Calculated properties

surface reaction N2O(ad) → N2(ad) + O(ad) on ethylbenzene-modified Mo(110) (1.7 molecules nm⁻²), 1.75 nm² cell, PhEt: ethylbenzene
functional: r2SCAN+rVV10//rev-vdW-DF2
remark: not checked against measurements; it may split as it lands; the search may have missed a lower arrangement of the layer
energy of reaction with all species adsorbed separately: -3.46 eV

α-Al2O3 (R-3c), interstitial Au, charge 0, spin 1/2, about C1 symmetry, nucleus: Al with 5 O at 1.77 to 1.99 Å, 2.41 Å from the atom with the most spin
functional: hybrid DFT (HSE06)
remark: this charge is never the stable one; the sign means little, as η is near 1
²⁷Al quadrupolar coupling constant: 5.78 MHz
quadrupole asymmetry parameter: 0.93

monoclinic HfO2 (P21/c), Ba on Hf's site next to F on O's site, on the O site with 3 Hf neighbours at a mean 2.08 Å, net spin 1 μB at charge +2 and 0 μB at charge +1
functional: hybrid DFT (HSE06)
remark: such values missed their lab check
effective phonon energy ħΩ in charge state +2, along the +2/+1 configuration coordinate: 25 meV
structural relaxation energy of the q = +1 state from the atomic positions of the q = +2 state: 1.52 eV
S_HR in charge state +1, from the geometry of charge state +2: 47
effective phonon energy ħΩ in charge state +1, along the +2/+1 configuration coordinate: 29 meV
emission linewidth at 0 K for electron capture by the +2 charge state: 0.59 eV

GaN with Si3N4 films on its polar faces, Si atom (bonded to 3 N at 1.73 to 1.77 Å and 1 Si at 2.63 Å; 1.3 Å from the defect's centre; 3.3 Å into the amorphous Si3N4 from the interface at the N face (000-1) of GaN) at an N vacancy (charge -1; 4.0 Å into the amorphous Si3N4 from the interface at the N face (000-1) of GaN) in a stack
functional: r2SCAN ΔSCF on HSE06 geometries
remark: atoms' shifts narrowly missed their lab check; one small model of the interface; a bond of the stack has broken; the frozen core made Si's shifts 12% too large in test molecules
Si 2p XPS peak shift toward higher binding energy from the average position inside the amorphous Si3N4 before the defect is introduced: -1.65 eV

cubic scandia (Ia-3, no. 206), substitutional beryllium impurity at the scandium site (BeSc), Wyckoff position 24d, coordinated by 6 O at an average distance of 2.12 Å
functional: DFT (r2SCAN)
Bader charge of the Be atom in charge state +3: 1.76 e
Bader charge of the Be atom in charge state +2: 1.76 e
Bader charge of the Be atom in charge state +1: 1.77 e
Bader charge of the Be atom in charge state -1: 1.76 e

surface reaction C5H5* + O* → cyclo[CCHCHCHCH]* + OH* over Ir(100)
functional: optB88-vdW//rev-vdW-DF2
remark: the same calculation in rev-vdW-DF2 missed its lab check
E_act vs. separately adsorbed reactants: 1.14 eV

gaseous Cr(CO)5(CNMe)⁻, doublet, in loosely held pieces, anion of: pentacarbonyl(methyl isocyanide)chromium
functional: ωB97X-D3(BJ)
ZPE: 2.391 eV

monoclinic zirconium dioxide, tantalum–vacancy defect pair (TaZr–VO), 0 charge state, spin-1/2, at the O site with 4 Zr neighbors at an average distance of 2.21 Å, near-C1 symmetry
functional: PBEsol on HSE06 geometries
spin population summed over all O atoms: 0.27 electrons
spin population summed over all Ta atoms: 0.46 electrons
spin population summed over all Zr atoms: 0.27 electrons

amorphous InGaZnO_x (In/Ga/Zn molar ratio 1/3/2), O atom (of a hydroxyl; neighbours Ga at 1.87 Å (which has 4 O), In at 2.20 Å (5 O); H at 0.975 Å; 0.97 Å from the defect) at interstitial H (charge +1; as a hydroxyl; nearest metals Ga at 2.4 Å, In at 2.6 Å, Ga at 2.7 Å, Zn at 2.9 Å and Ga at 3.2 Å)
functional: r2SCAN with half a core hole
remark: such values missed their lab check; a learned potential made the glass
chemical shift of the O K absorption edge onset vs. the same atom with the defect absent: 2.46 eV
defect-induced shift of the same atom's O K-edge absorption centroid: 1.61 eV

aqueous oxidation of the Si-Sb bond of SiH2(OH)-SbH2 (a cluster model of antimony-doped silicon) by H2O2 with HF, 3 additional explicit water molecules, 1 M preassociated etchant, single-step oxidation
functional: LC-ωPBE-D3(BJ)/SMD//B3LYP-D4
remark: this method missed its lab check; the change with temperature is unreliable
per-bond log10 TST rate (rate in s⁻¹) for 1 M preassociated etchant at T = 80 °C: -4.0

reactant adduct in the vapor-phase ligand-exchange step ScH2Br + SiH4 → ScH3 + SiH3Br, in the singlet electronic state
functional: ωB97X-D3(BJ)
relative entropy at 298 K and 1 bar (vs. separated reactants): -126.4 J/(mol K)
internuclear distance R(Sc–Si) of the additional bond between the two reactant fragments: 2.79 Å
MBO of the extra Sc–Si bond between the two reactants: 0.36
internuclear distance R(Sc–H) of the additional bond between the two reactant fragments: 2.27 Å
MBO of the extra Sc–H bond between the two reactants: 0.14
internuclear distance R(H–Si) of the additional bond between the two reactant fragments: 2.38 Å

gaseous SnCl4(OMe2), name: tetrachloro(dimethyl ether)tin
functional: binary-encounter-Bethe (BEB) theory on G0W0 levels//ωB97X-D3(BJ)
remark: not checked against measurements
total electron-impact ionization cross section at 12 eV: 0.193 Å²
total electron-impact ionization cross section at 15 eV: 3.09 Å²
total electron-impact ionization cross section at 20 eV: 8.90 Å²
total electron-impact ionization cross section at 30 eV: 17.0 Å²
total electron-impact ionization cross section at 50 eV: 23.5 Å²
total electron-impact ionization cross section at 70 eV: 24.7 Å²

amorphous Ga-Zn oxide (Ga:Zn = 2:1), Ga atom (bonded to 4 O; 2.50 Å from the defect) at an O vacancy (charge +2; the missing O was bonded to 3 Ga; nearest metals Ga at 2.0 Å, Ga at 2.5 Å, Ga at 3.1 Å, Ga at 3.5 Å and Ga at 3.5 Å)
functional: DFT (r2SCAN)
remark: not checked against measurements; a learned potential made the glass; without the cell's charged background, about 0.2 eV higher per unit of positive charge; with the core hole its sign may differ
initial-state Ga 1s core-level binding energy shift relative to the Ga average in the defect-free film: -0.05 eV
initial-state gallium 1s core-electron binding energy minus that of the same atom without the defect: -0.12 eV

the gas-phase protolysis Nb((CH3)3CN)(N(CH3)2)3 + CH3OH → Nb((CH3)3CN)(N(CH3)2)2(CH3O) + HN(CH3)2
functional: ωB97M-V//ωB97X-D3(BJ)
Eckart tunneling correction factor for the highest transition state at 100 °C: 1
Eckart tunneling correction factor for the highest transition state at 200 °C: 1
Eckart tunneling correction factor for the highest transition state at 300 °C: 1
Eckart tunneling correction factor for the highest transition state at 400 °C: 1

otherwise uncovered Si0.5Ge0.5(001)-2×1, commensurate with the silicon lattice at −2.0% strain, reaction SiH2Cl* → SiH2* + Cl* (decomposition of an adsorbed fragment; the group's Cl moves to a surface Si atom that is three or more bonds from its site, and its Si atom bonds to a surface Si atom that is two bonds from its site) at the two atoms of one dimer (Si-SiH2Cl and Si-Cl), 2.36 nm² surface cell
functional: transition-state theory on r2SCAN+rVV10
remark: this method missed its lab check on barriers; a state with two lone dangling bonds may have a lower, spin-polarized form; one random arrangement of the alloy; the reference surface relaxed to a lower form
lg(k/s⁻¹) at 400 °C: 7.5
lg(k/s⁻¹) at 600 °C: 8.5
lg(k/s⁻¹) at 800 °C: 9.2
lg(k/s⁻¹) at 1000 °C: 9.6

the reaction CH2N* → HCN* + H* on Al-terminated θ-CuAl2(001) precovered with 8.2 N per nm², 1.46 nm² cell
functional: RPBE//rev-vdW-DF2
remark: the surface itself rearranges; the layer rearranges into a higher form than its reference, and a lower one may exist; the layer rearranges into a lower form than its reference; the layer has a lower arrangement that the search missed; the search may have missed a lower arrangement of the layer; may include a further rebuilding of the surface
reverse barrier referenced to the products adsorbed separately: 0.47 eV

amorphous InGaZnO_x (In/Ga/Zn molar ratio 4/2/3), O atom (bonded to 3 In; 2.72 Å from the defect) at interstitial H (charge -1; as a hydroxyl; nearest metals Zn at 2.4 Å, In at 2.7 Å, In at 2.8 Å, In at 2.8 Å and Ga at 3.4 Å)
functional: DFT (r2SCAN)
remark: such values missed their lab check; a learned potential made the glass; it may ionize in a larger cell; metals trap two of the electrons, and in HSE06 such forms are almost never as stable as charge +1; includes a lasting rearrangement of the glass
¹⁷O quadrupolar coupling constant C_Q: 6.11 MHz
η (EFG): 0.48

zinc-blende indium phosphide (F-43m, no. 216), boron–hydrogen defect pair (B_In–H_i), charge 0, spin 1/2, about C3v symmetry, nucleus: B with 1 H at 1.27 Å and 3 P at 2.04 Å, part of the defect, 3.21 Å from the atom with the most spin
functional: DD-PBE0 on HSE06 geometries
remark: this charge is never the stable one
isotropic component of the boron-11 hyperfine interaction: 95.0 MHz
¹¹B anisotropic hyperfine constant b (A∥ = a + 2b): 13.8 MHz
e²qQ/h for ¹¹B: -0.89 MHz
Voronoi spin population of the atom: 0.129 electrons

protolytic elimination of CH4 from SiCl(CH3)3 + HI to form SiClI(CH3)2 in the gas phase
functional: transition-state theory with Eckart tunneling on PW6B95-D3(BJ)//ωB97X-D3(BJ)
remark: the same calculation in ωB97M-V missed its lab check on rates
log10(k_∞/cm³ molecule⁻¹ s⁻¹) at 100 °C: -33.2
log10(k_∞/cm³ molecule⁻¹ s⁻¹) at 200 °C: -29.1
log10(k_∞/cm³ molecule⁻¹ s⁻¹) at 300 °C: -26.3
log10(k_∞/cm³ molecule⁻¹ s⁻¹) at 400 °C: -24.4

Al substituting for W at the tetragonal WSi2(110)/Ta-terminated WC-type TaN(0001) coincidence interface, 0.71 nm² of interface per solute atom, surface cell ratio 4:9, relative rotation 0.2°, residual TaN strain 3.1% / 2.3%
functional: RPBE
remark: not checked against measurements; an idealized interface, with no sites tried inside the TaN
energy change on moving the solute from a substitutional site in bulk WSi2 to the most stable segregation site: -1.93 eV

germanium-I, substitutional iridium dopant (IrGe), charge state -1, free-carrier scattering neglected
functional: HSE06 (partly with r2SCAN force constants) + T-matrix and Boltzmann transport
remark: the same calculation in r2SCAN missed its lab check on dopants that give free carriers; rough, as its electronic state depends on the k-points; rough, as an atom is too loosely held to be harmonic; the force constants are rough
defect density threshold for 10% suppression of κ_ph at T = 300 K: 4.5e+17 cm^-3
defect density threshold for 50% suppression of κ_ph at T = 300 K: 2.2e+19 cm^-3

amorphous In-Ga-Zn oxide (In:Ga:Zn = 5:1:3), H atom (of a hydroxyl; nearest O at 0.975 and 2.03 Å; its O has Zn at 2.20 Å (which has 5 O), In at 2.25 Å (6 O), In at 2.32 Å (5 O), In at 2.46 Å (6 O)) at interstitial H (charge +1; as a hydroxyl; nearest metals Zn at 2.6 Å, In at 2.6 Å, In at 2.7 Å, In at 2.7 Å and In at 2.8 Å)
functional: DFT (r2SCAN)
remark: such values missed their lab check, which had only other elements; a learned potential made the glass
²H quadrupole coupling constant C_Q: 0.263 MHz
η (EFG): 0.01

amorphous InGaZnO_x (In/Ga/Zn molar ratio 1/4/1), Ga atom (bonded to 5 O; 2.74 Å from the defect) at interstitial H (charge -1; as a hydroxyl; nearest metals Ga at 2.3 Å, Ga at 2.5 Å, Ga at 2.5 Å, Ga at 2.6 Å and Ga at 2.7 Å)
functional: HSE06 on r2SCAN geometries
remark: such values missed their lab check; a learned potential made the glass; it may ionize in a larger cell; metals trap two of the electrons, and in HSE06 such forms are almost never as stable as charge +1
⁷¹Ga quadrupolar coupling constant C_Q: -12.6 MHz

Ta4N5 (I4/m, no. 87), added Zr atom, Ta-site kick-out, with the displaced Ta kept in the cell
functional: DFT (r2SCAN)
Zr Bader charge: 2.17 e
local magnetic moment on Zr: 0 μB
V_rel: 11.0 Å^3
shortest zirconium-nitrogen distance: 2.17 Å

amorphous In-Ga oxide (In:Ga = 1:2), O atom (bonded to 3 Ga; 2.82 Å from the defect) at an O vacancy with one H 4.3 Å away (charge +1; as H on metal; the missing O was bonded to 1 In and 2 Ga; the metals nearest to the vacant site are Ga at 1.9 Å, In at 2.0 Å, Ga at 2.3 Å, In at 2.9 Å and Ga at 3.5 Å)
functional: DFT (r2SCAN)
remark: not checked against measurements; a learned potential made the glass; without the cell's charged background, about 0.2 eV higher per unit of positive charge; with the core hole its sign may differ
initial-state O 1s core-level binding energy shift relative to the O average in the defect-free film: 0.58 eV
initial-state oxygen 1s core-electron binding energy minus that of the same atom without the defect: 0.58 eV

Si(100)-(2×1), with one F on each dimer atom, one impact of a neutral 25 eV Ne atom, incident along the normal, aimed at a point 0.1 Å from the highest Si atom, on a line that passes 0.59 Å from F 1.5 Å above the top and 0.10 Å from Si at the top, slab at 0 K, depths below the host's highest atom, negative above it
functional: r2SCAN molecular dynamics
remark: one trajectory, not a mean
depth of the projectile at t = 32.2 fs: -1.68 Å
depth of the projectile at t = 48 fs: -1.51 Å
depth of the projectile at t = 81 fs: -1.77 Å
depth of the projectile at t = 97.9 fs: -2.00 Å
depth of the projectile at t = 119.4 fs: -2.44 Å
depth of the projectile at t = 158.4 fs: -3.54 Å

dissociation of Rh(acac)(CO)2* into Rh(CO)2* and acac* on Rh(211) holding 5.6 Al adatoms per nm², 1.78 nm² cell, acac: acetylacetonate
functional: r2SCAN+rVV10//rev-vdW-DF2
remark: the same calculation in rev-vdW-DF2 missed its lab check on clean surfaces' barriers; the barrier may be too high, as the path starts above the reactants' lowest state; the slab's lower magnetic state isn't used; the clean surface's value is doubtful; further bonds break past the saddle
transition-state destabilisation relative to the clean surface, both energies referenced to the gas (positive = less stable): 0.24 eV

ZrSiO4 (I41/amd), Al on Si's site next to interstitial H, charge +1, spin 1/2, about C1 symmetry, nucleus: O with 1 Si at 1.63 Å and 2 Zr at 2.13 to 2.34 Å, 2.68 Å from the atom with the most spin
functional: hybrid DFT (HSE06)
N_p↑ − N_p↓ in the atom's PAW sphere: 0.053 electrons

adsorbed Mn 3-mer on O-modified Ru(0001) (2×2 adlayer, θ = 1/4, hcp threefold sites)
functional: r2SCAN+rVV10
remark: the slab's magnetism may be an artefact; this method missed its lab check; reactions weren't searched for, so a lower one may exist
energy of a surface-bond-breaking form relative to the ground-state intact form: -1.67 eV

AlAs (F-43m), in uniaxial strain normal to (100), lateral lattice held
functional: RPBE
remark: not checked against measurements
ideal strength under uniaxial strain (first maximum of the true stress): 20.0 GPa
engineering strain at the peak of the tensile stress–strain curve: 36 %

interstitial hydrogen in amorphous Ga2O3, sample #8, 180 atoms
functional: HSE06 + transition-state theory with r2SCAN prefactors
remark: a learned potential made the glass; the activation energy is too high, to judge by measurements
log10 D (cm²/s) at 100 °C, E_F at the CBM, with trapping in charge state -1: -17.8
log10 D (cm²/s) at 200 °C, E_F at the CBM, with trapping in charge state -1: -14.3
log10 D (cm²/s) at 300 °C, E_F at the CBM, with trapping in charge state -1: -12.1
log10 D (cm²/s) at 400 °C, E_F at the CBM, with trapping in charge state -1: -10.7

clean (110) face of InSb, neutral Al atom on In's site, 1.80 nm² surface cell
functional: RPBE//r2SCAN+rVV10
remark: r2SCAN+rVV10 missed its lab check
energy change on moving the atom from the sixth layer to the top layer: 0.30 eV
E_seg (layer 6 → layer 2), negative if favorable: 0.02 eV
6th-to-3rd-layer segregation energy, negative when segregation is favoured: -0.02 eV
energy change on moving the atom from the sixth to the fourth layer: 0.01 eV